| compound | symmetry | system | functional | remark | result |
|---|---|---|---|---|---|
| the gas-phase ligand exchange TaH3Br2 + AlH3 → TaH4Br + AlH2Br | - | - | r2SCAN-D4//ωB97X-D3(BJ) | not checked against measurements | heat of reaction ΔH at 298 K 46.5 kJ mol⁻¹ |
| interstitial O near the interface of amorphous HfO2 on amorphous In3GaZn2O8 | - | 4.3 Å into the amorphous In3GaZn2O8 from interface 2, bonded to 1 In + 2 O at charge +2, bonded to 3 In + 1 Zn at charge -2 | r2SCAN | one site in one model; includes a wider rearrangement of the stack; not converged with the cell's size; the same calculation in HSE06 missed its lab check | effective correlation energy U (negative for negative-U behavior), charge state -1 -0.32 eV |
| hydroxyl-covered wurtzite-type ZnO(0001) bearing 5.6 bridge-bonded OH groups per square nanometer | - | C atom (bonded to 2 H and C, and to Zn of the surface) of intact adsorbed C2H4, adsorption density 0.92 nm⁻² | r2SCAN ΔSCF on r2SCAN+rVV10 geometries | not checked against measurements; the slab has an unscreened polarization field; a bond of the surface opens | chemical shift ΔE<sub>b</sub> of the carbon 1s binding energy relative to carbon bonded to 2 hydrogen atoms and to carbon in C<sub>2</sub>H<sub>4</sub> vapour -4.28 eV; ΔBE_initial-state(C 1s) vs. C bonded to 2 H and C in C<sub>2</sub>H<sub>4</sub>(g) -2.13 eV; relaxation contribution to the C 1s chemical shift, referenced to carbon bonded to 2 H and one C in the free C<sub>2</sub>H<sub>4</sub> molecule -2.15 eV |
| diamond (C) | - | O-Sn pair (O<sub>C</sub>–Sn<sub>C</sub>), most stable geometry for each charge state | HSE06 | - | ε(+1/0) − E<sub>VBM</sub> at ΔV/V = -1.5% (hydrostatic) 1.517 eV; ε(+1/0) − E<sub>VBM</sub> at ΔV/V = +1.5% (hydrostatic) 1.543 eV; E<sub>v</sub>-referenced +1/0 charge-state transition energy at -2% biaxial strain in the (001) plane, most favourable orientation 1.077 eV; E<sub>v</sub>-referenced +1/0 charge-state transition energy at +2% biaxial strain in the (001) plane, most favourable orientation 1.175 eV; defect level E(+1/0) − E<sub>v</sub> in the most stable orientation, uniaxially stressed along [110] to -1% strain 1.352 eV; defect level E(+1/0) − E<sub>v</sub> in the most stable orientation, uniaxially stressed along [110] to +1% strain 1.443 eV |
| amorphous In-Ga-Zn-O (In:Ga:Zn = 2:1:3) | - | Zn atom (bonded to 4 O; 3.13 Å from the defect) at an O vacancy holding one H (charge -1; as H on metal; the missing O was bonded to 2 In and 1 Ga; nearest metals Ga at 2.0 Å, In at 2.4 Å, In at 2.4 Å, Zn at 3.1 Å and Ga at 3.1 Å) | LAK on r2SCAN geometries | such values missed their lab check; a learned potential made the glass; it may ionize in a larger cell; metals trap two of the electrons, and in HSE06 such forms are almost never as stable as charge +1; includes a lasting rearrangement of the glass | electric quadrupole interaction constant C_Q(⁶⁷Zn) 26.3 MHz |
| Pd | Fm-3m | I trapped at a vacancy, I next to 12 Pd, including the vacancy's formation, I taken from HI with release of H2 | PBEsol on rescaled r2SCAN geometries | not checked against measurements; run without spin, though r2SCAN would give the crystal moments | solution energy E<sub>sol</sub> excluding zero-point energy 0.26 eV; ΔE<sub>sol</sub> (with r2SCAN ZPE correction) 0.27 eV |
| amorphous oxide of In and Ga in the atomic ratio 3:1 | - | O atom (bonded to 1 In and 2 Ga; 2.88 Å from the defect) at an O vacancy holding two H (charge 0; as two H on metals; the missing O was bonded to 2 In and 2 Ga; nearest metals Ga at 1.8 Å, In at 2.3 Å, Ga at 2.5 Å, In at 2.6 Å and Ga at 3.5 Å) | r2SCAN | not checked against measurements; a learned potential made the glass; with the core hole its sign may differ | O 1s XPS binding energy shift (initial-state approximation) referenced to the mean of all O sites in the defect-free film 0.01 eV; initial-state O 1s core-level shift (CLS) from the same atom's binding energy in the pristine structure -0.08 eV |
| Ti<sub>3</sub>AlC(001)/a-HfO<sub>2</sub>/Ti<sub>3</sub>AlC(001) stack | - | C atom (bonded to 6 Ti at 2.07 to 2.12 Å; 2.9 Å from the defect's centre; 2.0 Å into the electrode from the electrode's outer plane) at interstitial H (4.0 Å into the electrode from the electrode's outer plane) in a stack | r2SCAN | one small model of the interface; the stack's own moments are left out | Bader partial charge q of carbon (ground state) -2.30 e |
| initially bare ZrN(100), after adsorbing 4.8 Br per nm² | - | 0.84 nm² cell | r2SCAN+rVV10 | - | electron work function 5.50 eV; work function change relative to the unmodified surface 3.21 eV |
| H interstitial in an amorphous In-Si mixed oxide (In:Si = 5:1 by moles of metal) | - | q = -1, hydroxyl site: O coordinated by In (2.09 Å), In (2.16 Å), next O 1.83 Å away from H | r2SCAN | a learned potential made the glass; this method's wavenumbers just missed their lab check | O-H stretching frequency in the harmonic approximation 3499 cm^-1; r(O–H) 0.977 Å; QTAIM charge of H 0.61 e |
| monoclinic ZrO<sub>2</sub> | - | Ge-O pair (Ge<sub>Zr</sub>–O<sub>i</sub>), charge +1, spin 1/2, about C1 symmetry, nucleus: O with 1 O at 1.32 Å, 1 Ge at 1.97 Å and 2 Zr at 2.56 to 2.83 Å, part of the defect, 1.32 Å from the atom with the most spin | DD-PBE0 on HSE06 geometries | - | a<sub>iso</sub>(¹⁷O) -36.3 MHz; ¹⁷O dipolar hyperfine coupling T (A∥ = a<sub>iso</sub> + 2T) -80.7 MHz; nuclear quadrupole coupling constant of ¹⁷O -12.3 MHz; net spin within the atom's Voronoi cell 0.439 electrons |
| Au interstitial in a-SiO<sub>2</sub> | - | average of the lowest-energy sites of the cells | DD-PBE0 on r2SCAN geometries | not checked against measurements; a learned potential made the glass | E(2+/+) - E<sub>VBM</sub> 1.73 eV; E(+/0) - E<sub>VBM</sub> 5.94 eV; E(0/−) - E<sub>VBM</sub> 7.43 eV |